Computed values

orthorhombic AgPaSe<sub>3</sub> (Cmcm, no. 63) was studied in r2SCAN+D4, where its net magnetization equals 0.00 μB per atom.

Within r2SCAN+U+rVV10, Sr2FeO3Br (I4mm) is found to have a net magnetization of 0.00 μB per atom.

CsRb2P (P63/mmc) was studied in r2SCAN+rVV10, where its net magnetization equals 0.00 μB per atom.

Within r²SCAN, orthorhombic PrAsTe (Pnma, no. 62) (remark: 4f moments left out) is found to have a net magnetization of 0.00 μB per atom.

tetragonal NaLaTe<sub>4</sub> (P4/nbm, no. 125) was studied in r2SCAN+rVV10, where its net magnetization equals 0.00 μB per atom.

Within r2SCANh, trigonal Li<sub>2</sub>MgS<sub>2</sub> (P3m1, no. 156) is found to have a net magnetization of 0.00 μB per atom.

NiAs-type rhodium monotelluride was studied in r2SCAN+D4, where its net magnetization equals 0.00 μB per atom.

hexagonal Si (silicon) (P6<sub>1</sub>22, no. 178) was studied in r²SCAN, where its net magnetization equals 0.00 μB per atom.